Fe2IrRh6 (C2/m), (001) surface, 6.4 Å film / LDA (remark: doubtful) / magnetic moment 0.62 μB per atom
Fe1 O6 Ru1 Sr2 (Fm-3m) / LDA / magnetic moment 0.60 μB per atom